First-principles data

When monolayer GeS in the SnS structure (at -2% strain along the armchair axis with the other axis held, in a form with no polar shift, on the polar form's lattice) is calculated with HSE06 on r2SCAN+rVV10 geometries (remark: not checked against measurements), the energy relative to the polar form is 708.90 meV per 4-atom cell.